DFT results

PBEsol+DMFT predicts that monoclinic ordered W$_{0.5}$Mo$_{0.5}$VSe$_{4}$ (#8) has a maximum long-time d-shell magnetic moment in the paramagnetic phase of 0.404 μB, a largest equal-time local magnetic moment of any d shell of 1.834 μB and a mass enhancement factor of 1.349. PBEsol+DMFT predicts that hexagonal Al$_{3}$RuTa$_{2}$ (#194) has a maximum long-time d-shell magnetic moment in the paramagnetic phase of 0.116 μB, a largest equal-time local magnetic moment of any d shell of 1.454 μB and a mass enhancement factor of 1.055. PBEsol+DMFT gives the (0001) surface of trigonal Co$_{4}$Fe$_{3}$Ge$_{2}$ (#164) (slab thickness = 14.8 Å) a maximum long-time d-shell magnetic moment in the paramagnetic phase of 2.684 μB and a largest equal-time local magnetic moment of any d shell of 2.818 μB. PBEsol+DMFT predicts that the (110) surface of tetragonal CuRuNb (#107) (slab thickness = 9.1 Å) has a maximum long-time d-shell magnetic moment in the paramagnetic phase of 0.189 μB, a largest equal-time local magnetic moment of any d shell of 1.767 μB and a mass enhancement factor of 1.134. PBEsol+DMFT gives orthorhombic NiLaGe$_{2}$ (#63) a maximum long-time d-shell magnetic moment in the paramagnetic phase of 0.058 μB, a largest equal-time local magnetic moment of any d shell of 0.992 μB and a mass enhancement factor of 1.119. PBEsol+DMFT predicts that fcc palladium has a maximum long-time d-shell magnetic moment in the paramagnetic phase of 0.135 μB and a largest equal-time local magnetic moment of any d shell of 0.734 μB. PBEsol+DMFT gives a Na$_\text{Fe}$ center in CuAl2-type iron distannide (on 1 of 8 sublattice sites) (remark: not the ground state) a maximum long-time d-shell magnetic moment in the paramagnetic phase of 2.028 μB and a largest equal-time local magnetic moment of any d shell of 2.443 μB. PBEsol+DMFT predicts that Co2FeSi (Fm-3m) has a maximum long-time d-shell magnetic moment in the paramagnetic phase of 2.519 μB and a largest equal-time local magnetic moment of any d shell of 2.723 μB. PBEsol+DMFT predicts that hexagonal Ni$_{5}$Si (#189) has a maximum long-time d-shell magnetic moment in the paramagnetic phase of 0.155 μB and a largest equal-time local magnetic moment of any d shell of 1.015 μB. PBEsol+DMFT gives hexagonal Zn$_{3}$Rh$_{2}$IrZr$_{3}$ (#189) a maximum long-time d-shell magnetic moment in the paramagnetic phase of 0.000 μB, a largest equal-time local magnetic moment of any d shell of 1.184 μB and a mass enhancement factor of 1.014. PBEsol+DMFT predicts that a W$_\text{Nb}$ center in tetragonal RhNb (#123) (12.5% W doping) has a maximum long-time d-shell magnetic moment in the paramagnetic phase of 0.120 μB and a largest equal-time local magnetic moment of any d shell of 1.727 μB. PBEsol+DMFT gives lithium niobate-type magnesium titanate a maximum long-time d-shell magnetic moment in the paramagnetic phase of 0.015 μB and a largest equal-time local magnetic moment of any d shell of 1.172 μB. PBEsol+DMFT predicts that a Zn$_\text{Al}$ center in trigonal AlCrF$_{6}$ (#163) (on 1 of 6 sublattice sites) has a maximum long-time d-shell magnetic moment in the paramagnetic phase of 2.890 μB and a largest equal-time local magnetic moment of any d shell of 2.988 μB. PBEsol+DMFT predicts that the (001) surface of cubic Ni$_{4}$PdS$_{8}$ (#216) (slab thickness = 4.7 Å) has a maximum long-time d-shell magnetic moment in the paramagnetic phase of 0.065 μB and a largest equal-time local magnetic moment of any d shell of 1.100 μB. PBEsol+DMFT gives the (100) surface of monoclinic Cr$_{2}$Y$_{2}$CSi$_{2}$ (#12) (slab thickness = 4.3 Å) a maximum long-time d-shell magnetic moment in the paramagnetic phase of 3.931 μB and a largest equal-time local magnetic moment of any d shell of 4.080 μB. PBEsol+DMFT predicts that the (110) surface of cubic InCo$_{2}$Ta (#225) (slab thickness = 8.6 Å) has a maximum long-time d-shell magnetic moment in the paramagnetic phase of 0.357 μB, a largest equal-time local magnetic moment of any d shell of 1.488 μB and a mass enhancement factor of 1.553. PBEsol+DMFT gives a S$_\text{Se}$ center in orthorhombic nickel selenate (NiSeO$_{4}$) (#63) (on 1 of 6 sublattice sites) a maximum long-time d-shell magnetic moment in the paramagnetic phase of 1.874 μB and a largest equal-time local magnetic moment of any d shell of 1.911 μB. PBEsol+DMFT predicts that the (101) surface of tetragonal Al$_{4}$CuCo$_{2}$ (#139) (slab thickness = 11.0 Å) has a maximum long-time d-shell magnetic moment in the paramagnetic phase of 1.233 μB, a largest equal-time local magnetic moment of any d shell of 1.683 μB and a mass enhancement factor of 2.152. PBEsol+DMFT predicts that a Fe$_\text{Cr}$ center in tetragonal Al$_{2}$CuCr (#123) (on 1 of 8 sublattice sites) has a maximum long-time d-shell magnetic moment in the paramagnetic phase of 1.827 μB and a largest equal-time local magnetic moment of any d shell of 2.528 μB. PBEsol+DMFT gives trigonal VNb$_{2}$S$_{6}$ (#162) a maximum long-time d-shell magnetic moment in the paramagnetic phase of 1.330 μB, a largest equal-time local magnetic moment of any d shell of 2.138 μB and a mass enhancement factor of 2.094. PBEsol+DMFT gives trigonal CV$_{2}$ (#164) a maximum long-time d-shell magnetic moment in the paramagnetic phase of 0.068 μB and a largest equal-time local magnetic moment of any d shell of 1.771 μB. PBEsol+DMFT predicts that a Ni$_\text{Al}$ center in Cu2Sb-type manganese aluminum germanide (#129) (on 1 of 8 sublattice sites) has a maximum long-time d-shell magnetic moment in the paramagnetic phase of 2.216 μB and a largest equal-time local magnetic moment of any d shell of 2.748 μB. PBEsol+DMFT gives a Co$_\text{Ni}$ center in cubic NiPt$_{7}$ (#225) (on 1 of 4 sublattice sites) a maximum long-time d-shell magnetic moment in the paramagnetic phase of 1.898 μB and a largest equal-time local magnetic moment of any d shell of 2.002 μB. PBEsol+DMFT predicts that a N$_\text{C}$ center in monoclinic GaFeMn$_{2}$C (#10) (on 1 of 6 sublattice sites) has a maximum long-time d-shell magnetic moment in the paramagnetic phase of 2.713 μB and a largest equal-time local magnetic moment of any d shell of 3.107 μB. PBEsol+DMFT gives CoB (Pnma) a maximum long-time d-shell magnetic moment in the paramagnetic phase of 0.000 μB, a largest equal-time local magnetic moment of any d shell of 1.404 μB and a mass enhancement factor of 1.286. PBEsol+DMFT gives rhombohedral RuLaBa$_{2}$O$_{6}$ (#148) (remark: not the ground state) a maximum long-time d-shell magnetic moment in the paramagnetic phase of 2.407 μB and a largest equal-time local magnetic moment of any d shell of 2.717 μB. PBEsol+DMFT gives PtTiNb2S8 (P3m1) a maximum long-time d-shell magnetic moment in the paramagnetic phase of 0.183 μB and a largest equal-time local magnetic moment of any d shell of 1.678 μB. PBEsol+DMFT predicts that orthorhombic InPt$_{4}$Fe$_{3}$ (#47) has a maximum long-time d-shell magnetic moment in the paramagnetic phase of 2.726 μB and a largest equal-time local magnetic moment of any d shell of 2.891 μB. PBEsol+DMFT predicts that a S$_\text{P}$ center in tetragonal TiLaPO (#129) (on 1 of 8 sublattice sites) has a maximum long-time d-shell magnetic moment in the paramagnetic phase of 0.250 μB and a largest equal-time local magnetic moment of any d shell of 1.633 μB. PBEsol+DMFT gives rhombohedral CoIrTi$_{2}$ (#166) a maximum long-time d-shell magnetic moment in the paramagnetic phase of 0.920 μB and a largest equal-time local magnetic moment of any d shell of 1.599 μB. PBEsol+DMFT gives the (001) surface of V2MoGe6 (C222) (6.6 Å film) a maximum long-time d-shell magnetic moment in the paramagnetic phase of 1.548 μB, a largest equal-time local magnetic moment of any d shell of 2.413 μB and a mass enhancement factor of 2.160. PBEsol+DMFT gives the (110) surface of cubic CoRhMnTi (#216) (slab thickness = 6.3 Å) a maximum long-time d-shell magnetic moment in the paramagnetic phase of 3.866 μB and a largest equal-time local magnetic moment of any d shell of 3.969 μB.